DFT results

When a (010)-oriented In4Ni2MgCa surface in Amm2 (thickness t = 4.2 Å) is calculated with r²SCAN, the surface formation energy is 1.0 J/m2. We ran LDA on N substituting for O (site 4 of 4) in TiSi3O8 in P2/m (6.25% N) and found that its total spin moment m_s of the cell is 1 Bohr magnetons and its maximum local spin moment is 0.282 Bohr magnetons. We ran HSE on a (110)-oriented InAgY4 surface in P4/mmm (thickness t = 7.5 Å) and found that its density of states N(E) averaged over approximately E_F ± 0.2 eV is 0.721 states/eV per atom. When a neutral Ta-on-Mo antisite (site 1 of 4) in Mo4TaCN4 in P3m1 (supercell of 40 atoms) is calculated with LDA, the density of states N(E) averaged over approximately E_F ± 0.4 eV is 0.384 states/eV per atom. We ran SOGGA11 on MnFePd2PtNi3 in Pmmm and found that its density of states N(E) averaged over approximately E_F ± 0.4 eV is 0.853 states/eV per atom, its spin polarisation in the vicinity of the Fermi level is -20.54 % and its maximum local spin moment is 3.447 Bohr magnetons. When SnInNi2Co2Sb2 in Pmm2 is calculated with r2SCAN+rVV10, the ΔH_f is -0.1 eV atom⁻¹. When a (11-20)-oriented ordered Cd0.2Hg0.8Se0.4Te0.6 surface in R3m (thickness t = 6.8 Å) is calculated with GGA-PBEsol, the surface formation energy is 0.2 J/m2. We ran PBE0 on Sn2SiSe3S in Cm (remark: doubtful: it includes the strain energy of another functional's geometry) and found that its E_mix (ref. Sn2SiSe4 and Sn2SiS4, both Cm) is -1.271 meV per atom. We ran optB88-vdW on a (10-10) slab of AlSiO3 (thickness t ≈ 8 Å (ordered-cell indices)) and found that its ionisation energy is 6.2 eV. We ran rSCAN on ordered GaP0.25Sb0.75 in P-43m (remark: doubtful: the cell isn't fully relaxed) and found that its mean atomic volume is 26 Å3/atom. When the (100) surface of KInTe2 in I4/mcm (12.8 Å film) is calculated with HSE, the ionisation energy is 5.9 eV. We ran r²SCAN on a substitutional vanadium impurity at the W site in MoW2Ta2 in R-3m (substituted fraction x = 1/14) and found that its substitution energy E_sub is 0.2 eV. We ran r²SCAN on MgZn3Ga2 in Immm and found that its lattice constant a is 4.099 Å, its b-axis length is 7.903 Å and its lattice constant c is 12.47 Å. We ran GGA-PBEsol on a neutral Pd vacancy (next to 5 In and 7 Pd) in InPd2 in C2/m (in the palladium-rich limit, using a cell of 36 atoms) and found that its formation energy E_f is 1.3 eV. We ran r2SCAN+rVV10 on CrTa8 in I4/mmm and found that its density of states N(E) averaged over approximately E_F ± 0.2 eV is 1.208 states/eV per atom. We ran r2SCAN+D3(BJ) on a two-dimensional (2D) nanosheet of ordered MoSSe0.5Te0.5 in C2/m (1-layer slab) and found that its effective mass of electrons is 0.53 m0.